The (001) surface of KLiCu2Cl4 [I222] (4.0 Å film) was studied in PBEsol, where its ionisation energy equals 5.6 eV.
Within HSE06, the (100) tetragonal TaNa₃S₄ surface [I-42m] (12.3 Å thick layer) is found to have an ionisation energy of 6.0 eV.
The (010) facet of pucherite (VBiO₄) (17.8 Å thick layer) was studied in rMS-RPBEl, where its ionisation energy equals 7.4 eV.
The (010) surface of CaLaCuTe3 [P21/m] (6.4 Å film) was studied in HSE06, where its ionisation energy equals 4.6 eV.
Within r²SCAN, the (110) surface of BaSrZnP2 [Cmc21] (8.2 Å film) is found to have an ionisation energy of 2.8 eV.
Within r²SCAN, the (11-20) rhombohedral BaSiF₆ surface [R-3m] (3.6 Å thick layer) is found to have an ionisation energy of 8.8 eV.
Within HISS, a freestanding sheet of orthorhombic SiS [Cmc2₁] (2-layer) (remark: doubtful: this k-mesh is coarse for a metal) is found to have an ionisation energy of 5.8 eV.
Within HSE06, the (11-20) hexagonal ScKO₂ surface [P6₃/mmc] (4.8 Å thick layer) is found to have an ionisation energy of 4.2 eV.
Within r²SCAN, the (100) triclinic ScSeS surface [P-1] (14.9 Å thick layer) is found to have an ionisation energy of 4.8 eV.
the (110) orthorhombic ZnHgSSe surface [P222₁] (16.3 Å thick layer) was studied in WC, where its ionisation energy equals 5.6 eV.
Within r²SCAN, the (11-20) rhombohedral Hg₃MgS₃Se surface [R3m] (10.4 Å thick layer) is found to have an ionisation energy of 5.8 eV.
the (11-20) trigonal LuLi₂KSb₂ surface [P-3m1] (6.9 Å thick layer) was studied in PBEsol, where its ionisation energy equals 3.6 eV.
The (0001) surface of Mg3BN3 [P63/m] (6.7 Å film) was studied in PBEsol, where its ionisation energy equals 4.9 eV.
Within r²SCAN, the (001) orthorhombic IrPTe surface [Pbca] (18.3 Å thick layer) is found to have an ionisation energy of 5.1 eV.
Within r2SCAN+D3(BJ), a freestanding sheet of rhombohedral SnInTe [R-3m] (1L) is found to have an ionisation energy of 4.9 eV.
Within HSE06, the (100) tetragonal AcLi₂BS₄ surface [I-42m] (9.5 Å thick layer) is found to have an ionisation energy of 6.6 eV.